DFT results

Within r2SCAN+D3(BJ), ZrMo2S8 (C2/m) is found to have a heat of formation of -0.70 eV atom⁻¹.